DFT results

With HSE06, we obtain for an orthorhombic La2OSe2(100) slab (Cmc2_1, orthorhombic) (4.2-Å-thick slab) a surface energy of 0.52 J/m2.
With BLYP, we obtain for NiAs-type AlAs (remark: doubtful) a density of states within about 0.4 eV of the Fermi level of 0.263 states/eV per atom.
With LDA, we obtain for a nanosheet of orthorhombic Si2Te (Cmcm, orthorhombic) (thickness of 3 layers) a work function of 4.24 eV.
Calculations on a monoclinic Sr2Ag(001) slab (C2/m, monoclinic) (7.5-Å-thick slab) with r²SCAN yield a surface energy of 0.49 J/m2.
Calculations on an indium substitutional on lead (In_Pb) in rhombohedral BaPb2C2O6F2 (R-3m, rhombohedral) (on 1 of 8 sublattice sites) with HSE06+D3(BJ) yield a calculated widest gap near the Fermi level of 1.986 eV, a calculated gap between filled and empty levels of 1.721 eV and a net spin moment of the cell of 1 μB.
Calculations on Ti4VO8 (C2/m) with BLYP yield a density of states within about 0.4 eV of the Fermi level of 0.461 states/eV per atom, a spin polarisation near the Fermi level of 24.87 % and a largest spin moment on one atom of 1.460 μB.
Calculations on a lead substitutional on silver (Pb_Ag) in tetragonal Ag2MnSnS4 (I-42m, tetragonal) (on 1 of 8 sublattice sites) with HSE06 (remark: doubtful: the moment doesn't fit the electron count, so bands are partly filled on this k-mesh) yield a calculated widest gap near the Fermi level of 1.065 eV, a calculated gap between filled and empty levels of 0.000 eV, a net spin moment of the cell of 19.25 μB and a largest spin moment on one atom of 4.427 μB. Measurements on undoped Ag2MnSnS4 (monoclinic) find a band gap of 2.0 eV.
Calculations on an iridium substitutional on magnesium (Ir_Mg) in wurtzite MgTe (6.25% Ir doping) with PBEsol yield a net spin moment of the cell of 3 μB and a largest spin moment on one atom of 1.355 μB.